Formula & Space group & Case & Theory & Effective mass of electrons [mₑ] \\
\hline
BaH₂GeO₄ & I-42d & - & vdW-DF-cx & 0.42 \\
GeSi2N4 & Pm & - & PBE & 0.40 \\
AlYS₃ & R-3c & - & PBEsol & 0.66 \\
Ba₃O₂Te & I4/mmm & - & PW91 & 0.34 \\
Sc₂Ge₂Te₅ & P-3m1 & - & LDA & 0.50 \\
calcite-type NaNO₃ & - & under biaxial strain of +1.5% in the (11-20) plane & LDA & 2.40 \\
Sn₂Zn₃MgSi₂N₈ & C2 & uniaxially strained by +1.2% along [100] & PBE & 0.19 \\
cubic MgRbF₃ & - & - & PBE & 0.48 \\